We ran r2SCAN+rVV10 on monoclinic Tl₂InP₂S₇ [C2/m, monoclinic] and found that its mean atoms-in-molecules (AIM) basin volume for Tl is 29.8 Å^3, its mean atoms-in-molecules (AIM) basin volume for In is 15.2 Å^3, its mean atoms-in-molecules (AIM) basin volume for P is 10.6 Å^3 and its mean atoms-in-molecules (AIM) basin volume for S is 28.6 Å^3.
We ran r2SCAN+rVV10 on hexagonal SrCuBi [P6₃/mmc, hexagonal] and found that its mean atoms-in-molecules (AIM) basin volume for Sr is 20.2 Å^3, its mean atoms-in-molecules (AIM) basin volume for Cu is 21.1 Å^3 and its mean atoms-in-molecules (AIM) basin volume for Bi is 40.0 Å^3.
We ran r2SCAN on La2Ni4GeP3 [P4mm] and found that its mean atoms-in-molecules (AIM) basin volume for La is 19.8 Å^3, its mean atoms-in-molecules (AIM) basin volume for Ni is 12.3 Å^3, its mean atoms-in-molecules (AIM) basin volume for Ge is 17.4 Å^3 and its mean atoms-in-molecules (AIM) basin volume for P is 17.7 Å^3.
When Y2NiZn3 [Pmm2] is calculated with r2SCAN, the mean atoms-in-molecules (AIM) basin volume for Y is 16.1 Å^3, the mean atoms-in-molecules (AIM) basin volume for Ni is 20.3 Å^3 and the mean atoms-in-molecules (AIM) basin volume for Zn is 21.0 Å^3.
We ran r2SCAN on tetragonal LiSiBO₄ [I-4, tetragonal] and found that its mean atoms-in-molecules (AIM) basin volume for Li is 3.2 Å^3, its mean atoms-in-molecules (AIM) basin volume for Si is 2.8 Å^3, its mean atoms-in-molecules (AIM) basin volume for B is 1.1 Å^3 and its mean atoms-in-molecules (AIM) basin volume for O is 14.7 Å^3.
When orthorhombic RbZnRhF₆ [Imma, orthorhombic] is calculated with r2SCAN, the mean atoms-in-molecules (AIM) basin volume for Rb is 29.9 Å^3, the mean atoms-in-molecules (AIM) basin volume for Zn is 8.4 Å^3, the mean atoms-in-molecules (AIM) basin volume for Rh is 12.1 Å^3 and the mean atoms-in-molecules (AIM) basin volume for F is 14.5 Å^3.
We ran r2SCAN on tetragonal Au₂Sn₂Bi [P4/mbm, tetragonal] and found that its mean atoms-in-molecules (AIM) basin volume for Au is 23.8 Å^3, its mean atoms-in-molecules (AIM) basin volume for Sn is 22.0 Å^3 and its mean atoms-in-molecules (AIM) basin volume for Bi is 27.6 Å^3.
When NaAgS2O3·H2O [Pc] is calculated with r2SCAN, the mean atoms-in-molecules (AIM) basin volume for Na is 8.4 Å^3, the mean atoms-in-molecules (AIM) basin volume for Ag is 24.0 Å^3, the mean atoms-in-molecules (AIM) basin volume for H is 2.1 Å^3, the mean atoms-in-molecules (AIM) basin volume for S is 15.1 Å^3 and the mean atoms-in-molecules (AIM) basin volume for O is 17.2 Å^3.
When hexagonal BaNi₃S₃ [P6₃/m, hexagonal] is calculated with r2SCAN, the mean atoms-in-molecules (AIM) basin volume for Ba is 25.1 Å^3, the mean atoms-in-molecules (AIM) basin volume for Ni is 11.0 Å^3 and the mean atoms-in-molecules (AIM) basin volume for S is 22.7 Å^3.
We ran r2SCAN+rVV10 on Sc5Sb4Te [Immm] and found that its mean atoms-in-molecules (AIM) basin volume for Sc is 12.2 Å^3, its mean atoms-in-molecules (AIM) basin volume for Sb is 38.1 Å^3 and its mean atoms-in-molecules (AIM) basin volume for Te is 37.8 Å^3.
We ran r2SCAN on CaPt2Si [P6222] and found that its mean atoms-in-molecules (AIM) basin volume for Ca is 13.7 Å^3, its mean atoms-in-molecules (AIM) basin volume for Pt is 25.9 Å^3 and its mean atoms-in-molecules (AIM) basin volume for Si is 11.5 Å^3.
We ran r2SCAN on hexagonal LaNiZn [P-62m, hexagonal] and found that its mean atoms-in-molecules (AIM) basin volume for La is 22.2 Å^3, its mean atoms-in-molecules (AIM) basin volume for Ni is 18.9 Å^3 and its mean atoms-in-molecules (AIM) basin volume for Zn is 18.2 Å^3.
We ran r2SCAN on cubic Ca₃Co₄Sn₄ [I-43m, cubic] and found that its mean atoms-in-molecules (AIM) basin volume for Ca is 14.9 Å^3, its mean atoms-in-molecules (AIM) basin volume for Co is 15.6 Å^3 and its mean atoms-in-molecules (AIM) basin volume for Sn is 30.7 Å^3.
We ran r2SCAN on monoclinic Cr₅Ni₅Rh₂ [C2/m, monoclinic] and found that its mean atoms-in-molecules (AIM) basin volume for Cr is 10.5 Å^3, its mean atoms-in-molecules (AIM) basin volume for Ni is 12.3 Å^3 and its mean atoms-in-molecules (AIM) basin volume for Rh is 15.6 Å^3.
When tetragonal Ca₃Mg₂Al [P4/mmm, tetragonal] is calculated with r2SCAN, the mean atoms-in-molecules (AIM) basin volume for Ca is 17.2 Å^3, the mean atoms-in-molecules (AIM) basin volume for Mg is 40.7 Å^3 and the mean atoms-in-molecules (AIM) basin volume for Al is 42.4 Å^3.
When tetragonal Hf₂FeCo₂IrAl₂ [P-4m2, tetragonal] is calculated with r2SCAN, the mean atoms-in-molecules (AIM) basin volume for Hf is 12.4 Å^3, the mean atoms-in-molecules (AIM) basin volume for Fe is 17.4 Å^3, the mean atoms-in-molecules (AIM) basin volume for Co is 15.7 Å^3, the mean atoms-in-molecules (AIM) basin volume for Ir is 25.1 Å^3 and the mean atoms-in-molecules (AIM) basin volume for Al is 7.4 Å^3.
We ran r2SCAN on orthorhombic Ba₂MgAl [Cmcm, orthorhombic] and found that its mean atoms-in-molecules (AIM) basin volume for Ba is 34.5 Å^3, its mean atoms-in-molecules (AIM) basin volume for Mg is 23.3 Å^3 and its mean atoms-in-molecules (AIM) basin volume for Al is 55.5 Å^3.
We ran r2SCAN on rhombohedral Sc₂NiIr₃ [R-3m, rhombohedral] and found that its mean atoms-in-molecules (AIM) basin volume for Sc is 10.5 Å^3, its mean atoms-in-molecules (AIM) basin volume for Ni is 12.2 Å^3 and its mean atoms-in-molecules (AIM) basin volume for Ir is 20.4 Å^3.
We ran r2SCAN on tetragonal LaMgGeF [P4/nmm, tetragonal] and found that its mean atoms-in-molecules (AIM) basin volume for La is 21.4 Å^3, its mean atoms-in-molecules (AIM) basin volume for Mg is 6.7 Å^3, its mean atoms-in-molecules (AIM) basin volume for Ge is 39.2 Å^3 and its mean atoms-in-molecules (AIM) basin volume for F is 13.2 Å^3.
We ran r2SCAN on tetragonal La₂Ag₃Ga₄Al [P-4m2, tetragonal] and found that its mean atoms-in-molecules (AIM) basin volume for La is 23.3 Å^3, its mean atoms-in-molecules (AIM) basin volume for Ag is 22.4 Å^3, its mean atoms-in-molecules (AIM) basin volume for Ga is 20.3 Å^3 and its mean atoms-in-molecules (AIM) basin volume for Al is 14.2 Å^3.
When Hf2Ga3 [Fdd2] is calculated with r2SCAN, the mean atoms-in-molecules (AIM) basin volume for Hf is 15.7 Å^3 and the mean atoms-in-molecules (AIM) basin volume for Ga is 18.5 Å^3.
When tetragonal MgPd₅As [P4/mmm, tetragonal] is calculated with r2SCAN, the mean atoms-in-molecules (AIM) basin volume for Mg is 5.5 Å^3, the mean atoms-in-molecules (AIM) basin volume for Pd is 18.1 Å^3 and the mean atoms-in-molecules (AIM) basin volume for As is 14.0 Å^3.
When tetragonal CsTaCl₂F₄ [P4₂/mcm, tetragonal] is calculated with r2SCAN, the mean atoms-in-molecules (AIM) basin volume for Cs is 37.9 Å^3, the mean atoms-in-molecules (AIM) basin volume for Ta is 9.3 Å^3, the mean atoms-in-molecules (AIM) basin volume for Cl is 32.3 Å^3 and the mean atoms-in-molecules (AIM) basin volume for F is 17.5 Å^3.
We ran r2SCAN+U on monoclinic CeCrF₅ [C2/c, monoclinic] and found that its mean atoms-in-molecules (AIM) basin volume for Ce is 17.9 Å^3, its mean atoms-in-molecules (AIM) basin volume for Cr is 11.3 Å^3 and its mean atoms-in-molecules (AIM) basin volume for F is 16.9 Å^3.
When monoclinic CuAg₂Zn₆ [C2/c, monoclinic] is calculated with r2SCAN, the mean atoms-in-molecules (AIM) basin volume for Cu is 13.6 Å^3, the mean atoms-in-molecules (AIM) basin volume for Ag is 17.7 Å^3 and the mean atoms-in-molecules (AIM) basin volume for Zn is 14.2 Å^3.
When orthorhombic K₂GeO₃ [Cmc2₁, orthorhombic] is calculated with r2SCAN, the mean atoms-in-molecules (AIM) basin volume for K is 20.9 Å^3, the mean atoms-in-molecules (AIM) basin volume for Ge is 8.7 Å^3 and the mean atoms-in-molecules (AIM) basin volume for O is 19.0 Å^3.
When Y3Zn4Al2 [C2/m] is calculated with r2SCAN, the mean atoms-in-molecules (AIM) basin volume for Y is 16.6 Å^3, the mean atoms-in-molecules (AIM) basin volume for Zn is 23.5 Å^3 and the mean atoms-in-molecules (AIM) basin volume for Al is 19.9 Å^3.
When monoclinic Pu₂I₅ [C2/c, monoclinic] is calculated with r2SCAN+U, the mean atoms-in-molecules (AIM) basin volume for Pu is 24.4 Å^3 and the mean atoms-in-molecules (AIM) basin volume for I is 44.6 Å^3.
We ran r2SCAN+rVV10 on LaSn2Bi2 [Cmcm] and found that its mean atoms-in-molecules (AIM) basin volume for La is 23.9 Å^3, its mean atoms-in-molecules (AIM) basin volume for Sn is 28.3 Å^3 and its mean atoms-in-molecules (AIM) basin volume for Bi is 33.5 Å^3.
We ran r2SCAN on orthorhombic La₆Ag₂In [Immm, orthorhombic] and found that its mean atoms-in-molecules (AIM) basin volume for La is 31.4 Å^3, its mean atoms-in-molecules (AIM) basin volume for Ag is 30.9 Å^3 and its mean atoms-in-molecules (AIM) basin volume for In is 42.5 Å^3.
When rhombohedral Eu₄N₂HBr [R-3m, rhombohedral] is calculated with r2SCAN, the mean atoms-in-molecules (AIM) basin volume for Eu is 20.3 Å^3, the mean atoms-in-molecules (AIM) basin volume for N is 17.2 Å^3, the mean atoms-in-molecules (AIM) basin volume for H is 12.1 Å^3 and the mean atoms-in-molecules (AIM) basin volume for Br is 30.7 Å^3.
We ran r2SCAN on tetragonal Ti₄WPd₃ [P4/mmm, tetragonal] and found that its mean atoms-in-molecules (AIM) basin volume for Ti is 10.4 Å^3, its mean atoms-in-molecules (AIM) basin volume for W is 21.1 Å^3 and its mean atoms-in-molecules (AIM) basin volume for Pd is 21.2 Å^3.